AlRu [Pm-3m], substitutional Co on the Al site at the [001](110) unstable stacking fault; PBEsol on r²SCAN geometries (remark: not checked against measurements; the reference site may not be converged; this method finds another magnetic state; the straight path's top, though a path that relaxes sideways is lower); segregation energy at the site closest to the fault plane (negative = bound): 0.493 eV; minimum segregation energy among sites near the fault, negative if attractive: 0.011 eV
Nb [Im-3m], substitutional Te on the Nb site at the maximum of the generalized stacking fault energy (GSFE) curve for 1/2[1-11] slip on the (110) plane; r2SCAN (remark: not checked against measurements); segregation energy at the site closest to the fault plane (negative = bound): -0.179 eV; change in fault energy per 1% of sites, estimated for a dilute random solid solution: 6.7 mJ/m²
one C atom filling a single Ta vacancy 3.3 Å beneath the Si-terminated (10-12) facet of TaSi2, C relaxes off the site; r²SCAN+rVV10 on rescaled rev-vdW-DF2 geometries (remark: the same calculation in rev-vdW-DF2 missed its lab check on pure metals; a host atom moved far off its site; reference state: a host atom moved far off its site; reference state: metastable, as the impurity lies lower away from the site); E_segr from a like site at 4.2 Å depth to this site (negative if exothermic): -0.98 eV
Si [Fd-3m], substitutional B on the Si site at the (111) extrinsic stacking fault, charge -1; r²SCAN (VASP) (remark: not checked against measurements); segregation energy at the site closest to the fault plane (negative = bound): 0.014 eV; minimum segregation energy among sites near the fault, negative if attractive: 0.012 eV
F substituting for one Si atom in the top layer of Si/Ti-terminated Ti5Si3(0001), F relaxes off the site; RPBE on rescaled rev-vdW-DF2 geometries (remark: the same calculation in rev-vdW-DF2 missed its lab check on pure metals; metastable, as the impurity lies over 1 eV lower away from the site; reference state: run without spin, though it may be magnetic); E_segr from a like site at 5.1 Å depth to this site (negative if exothermic): -2.28 eV
Rh [Fm-3m], substitutional Pb on the Rh site at the maximum of the generalized stacking fault energy (GSFE) curve for 1/6[11-2] slip on the (111) plane; RPBE on r²SCAN geometries (remark: not checked against measurements); segregation energy at the site closest to the fault plane (negative = bound): -0.235 eV
Ge [P6_3/mmc], interstitial Cu at the I3 (T2) stacking fault on (0001), charge +1; PBEsol on rescaled r²SCAN geometries (VASP) (remark: not checked against measurements; the reference site may not be converged); minimum segregation energy over sites in or beside the fault (negative for attraction): 0.050 eV
F substituting for one Si atom in the top layer of the Co/Si-terminated CoSi(100) surface, F relaxes off the site; BEEF-vdW on rescaled rev-vdW-DF2 geometries (remark: the same calculation in rev-vdW-DF2 missed its lab check on pure metals); E_segr from a like site at 4.4 Å depth to this site (negative if exothermic): -3.06 eV
Mo [Im-3m], Si on Mo's site at the top of the slip by 1/2[11-1] on (112); r2SCAN (remark: not checked against measurements); segregation energy at the site closest to the fault plane (negative = bound): -0.775 eV
Ir [Fm-3m], substitutional Si on the Ir site at the maximum of the generalized stacking fault energy (GSFE) curve for 1/6[11-2] slip on the (111) plane; r2SCAN (remark: not checked against measurements); segregation energy at the site closest to the fault plane (negative = bound): -0.178 eV; change in fault energy per 1% of sites, estimated for a dilute random solid solution: -13.4 mJ/m²
GaN [P6_3mc], Ti_Ga at the (0001) I2 stacking fault, charge +1; r2SCAN (remark: not checked against measurements); dopant segregation energy at the site closest to the fault plane, taken from the side of the polar fault with the lower dopant energy, negative values meaning segregation is favored: 0.158 eV; dopant segregation energy at the most favorable site near the fault, taken from the side of the polar fault with the lower dopant energy, negative values meaning segregation is favored: 0.006 eV
SiC [F-43m], Li occupying an interstitial site at a (111) extrinsic fault, charge +1; r2SCAN (remark: not checked against measurements); ΔE_seg (most stable site in or adjacent to the polar fault vs. the side where the guest is lower in energy, < 0 if bound): 0.121 eV
sulfur substituting for a single nickel atom 0.7 Å beneath the nickel-terminated (100) surface of delta-Ni2Si, axes b < a < c, S relaxes off the site; rev-vdW-DF2 (remark: this method missed its lab check on pure metals; run without spin, though it may be magnetic; metastable, as the impurity lies lower away from the site); E_segr from a like site at 3.8 Å depth to this site (negative if exothermic): -1.83 eV
Os [P6_3/mmc], Mg_Os at the (0001) I2 stacking fault; r2SCAN (remark: not checked against measurements; the reference site may not be converged); segregation energy at the site closest to the fault plane (negative = bound): -0.676 eV
Zr [P6_3/mmc], Fe_Zr at the (0001) I2 stacking fault; PBEsol on r²SCAN geometries (remark: not checked against measurements); segregation energy at the site closest to the fault plane (negative = bound): -0.056 eV; minimum segregation energy among sites near the fault, negative if attractive: -0.111 eV
TiN [Fm-3m], substitutional B on the N site at the maximum of the generalized stacking fault energy (GSFE) curve for 1/2[1-10] slip on the (110) plane; PBEsol on r²SCAN geometries (remark: not checked against measurements); segregation energy at the site closest to the fault plane (negative = bound): 0.623 eV; minimum segregation energy among sites near the fault, negative if attractive: -0.049 eV